Computed values

Within DFT-HSE06, SrS2 (space group C2/c) is found to have a computed direct gap E_g^dir of 2.53 eV.
Ni6InSb (space group I4/mmm) was studied in DFT-r2SCAN, where its cell volume per atom equals 12.6 A^3/atom.
Within DFT-r2SCAN, As₂Pd₆Si (space group P-62m) is found to have a cell volume per atom of 15.0 A^3/atom.
Within VASP (PBEsol), a crystal of BAs with beryllium doping of 10^19 per cm³, thermally annealed at 600 °C following 900 °C growth at anion share 0 under hydrogen at 10^−1 bar (remark: an upper limit) is found to have a log10 of the compensating charge concentration in cm⁻³ of 12.
Within our DFT code (PBEsol), HfO2: polar orthorhombic HfO2 with 1 Si, 1 Y and 1 H added, and 2 Hf removed, structure bb7f8a is found to have an energy relative to the initial configuration of 0.70 eV.
Within DFT-r2SCAN, YTeF (space group P4/nmm) is found to have a cell volume per atom of 23.1 A^3/atom.
a B₂Ir₃Mg(001) slab (space group I-4m2) was studied in learned potential, on a structure that it relaxed and DFT didn't, where its MLIP adsorption energy of C (MLIP-relaxed structure, no DFT relaxation) equals 3.69 eV, its CH₃ adsorption energy E_ads by machine-learned force field (MLFF-optimised geometry, not re-optimised with DFT) equals 0.80 eV and its E_ads(C) − E_ads(CH₃) (ML potential energies and geometry, not DFT-relaxed) equals 2.89 eV.
Within r2SCAN+rVV10, Sr3Sn4Se7 (space group C2) is found to have a density ρ of 5.31 g/cm3, a decomposition energy ΔE_d (compound minus competing phases) of 41 meV/atom and an atomisation energy per atom of 4.01 eV/atom.
Within DFT-HSE06, AcO₄Pa (space group R-3m) is found to have a computed direct gap E_g^dir of 5.18 eV.
Li2GeMoO6 (space group R3) was studied in r2SCAN+rVV10, where its formation energy from the elements equals -2.11 eV/atom.
sulvanite-type Cu₃NbSe₄ was studied in DFT-r2SCAN, where its cell volume per atom equals 22.7 A^3/atom.
Cd₄Pd₁₃Pr₆ (space group Im-3m) was studied in DFT-r2SCAN, where its density ρ equals 9.35 g/cm3, its decomposition energy ΔE_d (compound minus competing phases) equals -47 meV/atom and its density of states at the Fermi level equals 0.30 per eV per atom.
CsScTe₂ (space group R-3m) was studied in the study of doping limits (r2SCAN+rVV10, against HSE06's band edges), where its p-type Fermi level limit above E_v equals -0.75 eV and its CBM energy minus n-type Fermi-level pinning energy equals -0.46 eV.
Within HSE (33% exact exchange) defect energies in mass action, ZnTe containing 10^16.7 As atoms/cm³, grown at 650 °C and anion richness 0.2 (0 = anion-poor, 1 = anion-rich) is found to have a log₁₀ of the hole density in cm⁻³ of 16.68, a base-10 logarithm of the equilibrium solubility in cm⁻³ of 19.04 and a supersaturation expressed as a chemical potential difference of -0.860 eV.
Within DFT-r2SCAN, PbSO3 (space group P21/m) is found to have a total magnetic moment per atom of 0.00 μB per atom.
Within r2SCAN+D4, AlGeSe (space group R-3m) is found to have a density ρ of 4.07 g/cm3.